DFT results

MgCp2 adsorbed on Ir(111), with a quarter layer of O in fcc hollows (2×2), coverage 0.98 per nm², intact | r²SCAN+rVV10 (remark: partly dissociated, with a bond stretched by over 18%) | shortest bond from adsorbate Mg to surface Ir 2.64 Å | shortest bond from adsorbate C to surface Ir 2.19 Å | shortest bond from adsorbate Mg to surface O 1.99 Å | largest change in Mg-C bond length on adsorption 1.190 Å | largest change in C-C bond length on adsorption 0.058 Å | largest change in C-H bond length on adsorption 0.020 Å